Calculated properties

Cs2Hg2CrBr4 (I4/mmm) was studied in r²SCAN+rVV10, where its magnitude of the Cr spin magnetic moment with spin-orbit coupling equals 3.43 μB.
Within r²SCAN+rVV10, Re2OBr8 (P-1) is found to have a Re 5d PDOS at EF (states/eV/Re atom) of 0.50, an O 2p PDOS at EF (states/eV/O atom) of 0.032 and a Br 4p PDOS at EF (states/eV/Br atom) of 0.14.
Within r²SCAN+U, ZnCoF5 (P-1) is found to have an E_hull of 33 meV per atom and a D_calc of 4.27 g cm⁻³.
Within r2SCAN, LaAuZn2Ga (Imm2) is found to have a maximum ρλ over the transport axes of 12.7 ×10⁻¹⁶ Ω m².